Simulation summary

r2SCAN+D3(BJ)-ATM run on Zr2N2O [C2/m], (010) surface, 6.4 Å film finished: ionization energy = 4.45 eV
DFT-r2SCAN run on ordered Zr0.25Ti0.75Se2, neutral Zr-on-Ti antisite in a sheet, 36-atom supercell finished: ionization energy = 5.48 eV
TM run on Gd2S3 [Pnma], (001) surface, 7.5 Å film finished: ionization energy = 6.72 eV
HISS run on Sc2V2O7 [C2/m], (010) surface, 13.3 Å film (remark: doubtful) finished: ionization energy = 5.51 eV